crystal	symmetry	method	incompressibility [GPa]	experiment
AlB2-type magnesium diboride	P6/mmm	optB88-vdW	148	bulk modulus = 147.2 GPa